Computed values

With r²SCAN+rVV10 shifted to the HSE06 gap, we obtain for Sr₄As₂Te (Fd3̄m, #227) a direct absorption at 589 nm of 0.21 per μm and an efficiency of an ideal solar cell 0.5 μm thick by direct absorption of 8.6 %.

With r²SCAN+U, we obtain for Li₂MnNpO₆ (P1, #1) a sizes of spin moments (with spin-orbit coupling, Mn) of 3.29 μB, a sizes of spin moments (with spin-orbit coupling, Np) of 0.18 μB and a net spin moment (with spin-orbit coupling) of 3.99 μB per formula unit.

With r²SCAN+rVV10, we obtain for ordered HfSe₁.₅S₀.₅ (Pmn2₁, #31) an energy above hull of 6 meV/atom, a cohesive energy of 5.70 eV/atom, a density of 6.96 g/cm³ and a formation energy with spin-orbit coupling of -1.602 eV/atom.

With r2SCAN, we obtain for LaMgSn2 (I-42m) an interband ε2 (3 eV) of 17 and an interband ε2 (5 eV) of 6.7.

Calculations on Ca₂La₃YTe₆ (C2/m, #12) with r²SCAN+rVV10 yield a resistivity times mean free path along worst axis of 27.9 ×10⁻¹⁶ Ω m².

Calculations on YAu₂Cd (Fm3̄m, #225) with r2SCAN yield an energy of formation of -0.72 eV/atom.

Calculations on C₉H₁₃N₅S₂ (P1̄, #2) with r²SCAN+rVV10 yield a mean Bader basin volume (C) of 8.7 Å³, a mean Bader basin volume (H) of 5.3 Å³, a mean Bader basin volume (N) of 12.8 Å³ and a mean Bader basin volume (S) of 30.7 Å³.

Calculations on YbMgNiH₄ (P2₁3, #198) with HSE06 yield a calculated band gap of 2.30 eV.

Calculations on Sc₅Mg₂Rh₂Au (P4/mbm, #127) with r2SCAN yield a states at Fermi level with spin-orbit coupling of 0.88 per eV per atom.

With r2SCAN, we obtain for La₄NiSi₃ (Pmm2, #25) a hydrostatic bulk modulus of 53.4 GPa.

Calculations on Y₆CoI₁₀ (P1̄, #2) with r²SCAN+rVV10 yield a site moments (Co) of -0.50 μB.

With HSE06, we obtain for TlAg₂ICl₂ (P2₁/m, #11) a calculated band gap of 3.28 eV.